DFT results

KAg3ZrSe2S2 [Cmm2] (+3% biaxial strain in the (001) plane) was studied in HSE06, where its computed direct band gap equals 2.912 eV, its direction-averaged hole mass m_h (harmonic mean) equals 0.871 m_0, its strain-induced change in total energy equals 8.716 meV/atom and its mean in-plane stress (negative in compression) equals 1.534 GPa.
Within PBEsol+DMFT, Fe5Al2C3 [No. 166] is found to have a computed bandgap energy of 0.00 eV.